Within DFT-LDA, Co2Al3 intermetallic in P-3m1, no. 164 is found to have a volume of 13.0 Å³/atom.
Within SCAN, SiGeS2Se2 in Imma is found to have a mean electron mass of 0.32 m_e.
Within GGA-PBEsol, AgPt2Zn2Ga2 intermetallic in R-3m, no. 166 (remark: without LO-TO splitting) is found to have a top optical phonon of 217 cm-1.
ordered Sn0.25Ge0.5Si0.25S2 in P-4, no. 81 was studied in LMBJ, where its mean electron mass equals 0.81 m_e.
Ga3Al2N4P in R3m, no. 160 (ε_biax = -0.5% in the (10-10) plane) was studied in PET-OMAD-S (machine-learned potential), where its volume equals 12.3 Å³/atom.
Within HSE, Ti2NiPt intermetallic in P4mm, no. 99 is found to have an energy of formation of -0.57 eV/atom.
beryllium silver lead oxide (BeAg2PbO4) in I-4, no. 82 was studied in r²SCAN, where its energy of formation equals -1.03 eV/atom.
Within GGA-PBEsol, calcium vanadium oxide (Ca2VO4) in I4/mmm, no. 139 is found to have an energy of formation of -2.88 eV/atom.
B4 MgSe (ε_biax = +2.4% in the (10-10) plane) was studied in WC, where its energy relative to the unstrained cell equals 5.770 meV/atom and its mean in-plane stress, positive in tension equals 1.485 GPa.
Within HSE06+D3, S in C2221, no. 20 (ε_biax = +1.5% in the (001) plane) is found to have a lattice constant a of 5.504 Å, a lattice constant b of 8.637 Å, a lattice constant c of 4.841 Å, a density of 1.851 g/cm³, a mean distance to the nearest neighbour of 2.007 Å and a shortest distance from S to its first shell of neighbours of 2.007 Å. In experiments on unstrained S (Fddd), the density is 2.1 g/cm³ (293 K).
Within HSE, TiV2SiC4 in P3m1, no. 156 is found to have a computed band gap of 0.00 eV.
Within PET-MAD-S 1.6 (machine-learned potential), B4AlP3As2 in R3m, no. 160 (remark: without LO-TO splitting) is found to have a top optical phonon of 746 cm-1.